compound; case; theory; remark; optical effective mass of the holes [m_e]; unscreened plasma energy [eV]
AlP (space group F-43m) doped with Be to 1.5×10²¹ cm⁻³ (6.25% substitution of Al); periodic array of neutral dopants, at the undoped r2SCAN lattice, no spin-orbit coupling; LAK on r²SCAN geometries; the same calculation in HSE06 missed its lab check; 0.685; 1.75